Calculated properties

| formula | system | functional | remark | net Ru growth per cycle at 100 °C [atoms/nm²] |
|---|---|---|---|---|
| Ru growth on Ru(10-11) by thermal ALD, half-cycle A: Ru(Me-amd)2(CO)2, half-cycle B: B2H6 | doses: 10 Pa for 2 s then 100 Pa for 10 s, with 5 s purges, Me-amd: N,N'-dimethylacetamidinate | a mean-field microkinetic model on r2SCAN+rVV10//rev-vdW-DF2 (worse than guessing on published processes) | this model missed its lab check; the precursor already loosens a ligand as it lands; the model has no sink for the precursor's carbon, so any that stays limits growth; no growth of Ru, with solid BN favoured; that may be false, as this functional puts deposition too far uphill | 0.00 |